{"compound": "HfZrO4", "space_group": "P-1", "system": "Ce on Zr's site, an ordered alloy", "method": "r2SCAN with HSE06 band edges", "remark": "not checked against measurements", "zero phonon line (hole capture at charge -1) [eV]": 3.76, "relaxation energy (hole capture at charge -1) [eV]": 0.78, "mean phonon energy (hole capture at charge -1) [meV]": 75, "lower bound on the Huang Rhys factor (hole capture at charge -1)": 10.4, "classical barrier to nonradiative capture (hole capture at charge -1) [eV]": 2.84, "emission width at 300 K (hole capture at charge -1) [eV]": 0.60}
{"compound": "zircon (ZrSiO4)", "system": "substitutional rhenium on the silicon site (ReSi)", "method": "r2SCAN with HSE06 band edges", "zero phonon line (hole capture at charge 0) [eV]": 3.80, "relaxation energy (hole capture at charge 0) [eV]": 1.07, "mean phonon energy (hole capture at charge 0) [meV]": 82, "lower bound on the Huang Rhys factor (hole capture at charge 0)": 13.0, "classical barrier to nonradiative capture (hole capture at charge 0) [eV]": 1.75, "emission width at 300 K (hole capture at charge 0) [eV]": 0.73}